At the PBEsol+DMFT level, GdFe5 in P6/mmm, No. 191 shows a max. long-lived d moment (PM state) of 1.430 μB and a maximum equal-time d-shell moment of 2.176 μB.
At the r²SCAN level, a (010) film of Sc2NiAs (about 9 Å thick (on the ordered crystal's own axes), with Au for the outermost Ni) shows a net spin moment of 0.11 Bohr magnetons per atom.
At the PBEsol level, a neutral O interstitial in SiSn in Pmm2 (24-atom cell, Si-rich) shows an energy of formation of -3.34 eV.
According to HSE06, ScInGaN3 in P-3m1, No. 164 has a calculated maximum gap around the Fermi energy of 2.745 eV and a calculated HOMO-LUMO gap of 2.745 eV.
At the r²SCAN+rVV10 level, a Ta(Sr) center in Sr2Pd3 in C2/c, No. 15 (1-in-12 replacement) shows a DOS within ~0.4 eV of EF of 0.401 states/eV per atom.
At the r²SCAN level, Co substituting for Re in ReSTe in I-4m2 (1 in 8) shows a cell parameter a of 7.182 Å, a cell parameter along the c axis of 10.09 Å, an average distance from the impurity site to the 3 nearest atoms of 2.269 Å and a change in average atomic volume of -0.026 %.
At the SevenNet-0+D3(BJ) (machine-learned potential) level, a Br(S) center (next to 1 Ga and 2 In) in InGaS2Se in Cm, No. 8 (1-in-12 replacement) shows a substitution energy E_sub of 0.03 eV.
According to PET-MAD-S 1.6 (machine-learned potential), a neutral Al-on-Ru antisite in Mo5RuAl2 in P-4m2 (32-atom cell, from the pure elements) has an energy of formation of 0.50 eV.
According to HSE12s, the (100) surface plane of YIr2GaSi in P4/nmm, No. 129 (10.2 Å thick film) (remark: doubtful: it includes the strain energy of another functional's geometry) has a surface energy of 1.83 J m-2.
According to HSE06, the (100) surface plane of EuFCl in P4/nmm, No. 129 (8.0 Å thick film) has a net spin moment of 2.33 Bohr magnetons per atom.
At the HSE06 level, HfNbCSn in P-3m1 shows a DOS within ~0.2 eV of EF of 0.261 states/eV per atom.
At the r²SCAN level, a neutral Li(i) center in Ca3STe2 in P-3m1, No. 164 (vs. pure elements, 24 atoms/cell) shows an energy of formation of 0.75 eV.
At the PBEsol level, La3Y3P2As4 in C2 shows a V/N of 25.5 A^3/atom.
At the PET-OMAD-S (machine-learned potential) level, Cu12AlAg3 in Immm, No. 71 shows a Hill shear modulus of 44.31 GPa, an isotropic Young's modulus in the Voigt–Reuss–Hill (VRH) scheme of 120.3 GPa, a highest zone-center phonon frequency of the computed cell of 287.3 1/cm, a Poisson's ratio (Voigt–Reuss–Hill average) of 0.358, a polycrystalline longitudinal sound velocity of 4.664 km/s and a vt (polycrystal) of 2.194 km/s.
According to LDA, Ba substituting for Ta in ferroelectric LiTaO3 in R3c (1 in 8) (remark: doubtful: it includes the strain energy of another functional's geometry) has a substitution energy E_sub of 10.59 eV.
According to r²SCAN+D3(BJ)-ATM, a Sn(As) center (site 1 of 2) in In2Al2PAs3 in Amm2, No. 38 (1-in-12 replacement) has a substitution energy E_sub of 2.21 eV.